When antipolar orthorhombic (Pbca) ZrO2 with Sc on 6.25% of the cation sites and compensating vacancies on 1.56% of the O sites (clamped to the polar phase's (001) plane at 0% biaxial strain, in its own lowest orientation, one quasi-random Zr30Sc2O63 cell) is calculated with r²SCAN+rVV10 (remark: not checked against measurements), the shortest lattice parameter of the pseudocubic cell is 5.041 Å, the intermediate pseudocubic lattice parameter is 5.060 Å and the pseudocubic long-axis length is 5.260 Å.
When one niobium atom incorporated on the titanium sublattice of C54-type TiSi₂ at 1.8 Å below the silicon-terminated (111) face (axes a < b < c) is calculated with rev-vdW-DF2 (remark: this method missed its lab check on pure metals; the clean surface is partly reconstructed), the substitutional energy of Nb at the Ti site (μ_Nb and μ_Ti from the pure solids) is 0.18 eV.
When the reaction CCHCHCCHC* → CCHCHC* + CHC* on Co(0001) is calculated with rev-vdW-DF2 (remark: not checked against measurements), the reaction energy for separately adsorbed reactants and products is 0.03 eV.
When the reaction CH3OH* → CH2OH* + H* on Rh(111) is calculated with r²SCAN+rVV10//rev-vdW-DF2 (remark: the same calculation in rev-vdW-DF2 missed its lab check; the slab's lower magnetic state isn't used), the reaction barrier measured from the adsorbed reactant is 0.65 eV and the transition-state energy referenced to the vapour-phase reactant is -0.18 eV.
We ran DFT-r2SCAN on an In atom (bonded to 5 O at 2.05 to 2.33 Å) in amorphous In-Ga-Zn-O (In:Ga:Zn = 10:1:1) (defect-free, quenched sample 2) (remark: such values missed their lab check, which had only other elements; a learned potential made the glass) and found that its C_Q (e²qQ/h) of ¹¹⁵In is -159 MHz and its EFG asymmetry parameter η is 0.82.
When the aqueous HF + H₃O⁺ etch step on SiN_x (cage cluster Si₄(NH)₆, Si-N bond broken at corner Si(OH)-NH, other corners H-passivated) (3 further explicit waters, etchant at 1 mol/L, its parts already together, direct path with no adduct) is calculated with PBE0-D3(BJ)/SMD//B3LYP-D4 (remark: this method missed its lab check; the change with temperature is unreliable; ωB97M-V's Si-N barriers are far below those from measured etch rates), the common logarithm of the transition-state theory (TST) rate per bond per second with 1 molar pre-associated etchant at 80 °C is 9.5.
When the dissociative attachment process e + MoH₂Cl₄ → H + MoHCl₄⁻ in the gas phase is calculated with PBE0-D3(BJ)//ωB97X-D3(BJ) (remark: not checked against measurements; the neutral has a lower form), the Eth (thermochemical, 0 K) is -2.03 eV.
We ran DFT-r2SCAN on a free-standing 3.03 nm thick (111) film of IrAl (Pm-3m) (35 atomic layers, both faces Al-terminated, 300 K, current along [10-1]) (remark: not checked against measurements) and found that its ballistic Landauer conductance per width is 11.9 G₀/nm, its ballistic conductance per unit area is 0.305 ×10¹⁵ S/m², its ballistic conductance per unit area relative to bulk is 0.995 and its (σ/τ)/(σ/τ)_bulk at equal constant τ is 0.806.
We ran r²SCAN+rVV10//rev-vdW-DF2 on the reaction TaI5(g) + 9/2 SiH3N(CH3)2(g) → TaSi2(s) + 9/2 CH3NCH2(g) + 5/2 SiI2(g) + 9 H2(g) (remark: this method missed its lab check, putting depositions too far uphill) and found that its electronic contribution to the reaction energy is 9.57 eV, its Gibbs free energy of reaction at 200 °C and 1 bar partial pressure of each gas is 1.92 eV, its Gibbs free energy of reaction at 300 °C and 1 bar partial pressure of each gas is 0.57 eV and its Gibbs free energy of reaction at 400 °C and 1 bar partial pressure of each gas is -0.80 eV.
When one Mn atom on free-standing monolayer 1T-ZrS2 with two S vacancies, one in each face and as close as they can be (where it lands) is calculated with r²SCAN+rVV10 (remark: this method missed its lab check), the magnitude of z relative to the sheet midplane is 1.68 Å.
When Pt on Si's site in 4H-SiC (P63mc) (4H polytype, hexagonal (h) Si site, charge -1, 3 unpaired electrons) is calculated with r²SCAN + T-matrix (remark: not checked against measurements; the defect's scattering is probably a little low; a weak resonance can come from the cell's size; leaves out scattering by the defect's spin or reorientation), the phonon frequency at the scattering resonance is 3.0 THz.
We ran r²SCAN+rVV10 on the band of the C-H stretch of CH3 bonded to three Ru (one mode per cell) at the reacting site before the step Me* + H* → CH4 (earlier: CH4 dissociates at a bond to H) on pristine Ru(0001) (1.0 nm² cell) (remark: not checked against measurements) and found that its IIR per cell (E ⊥ surface) is 0.1 km/mol.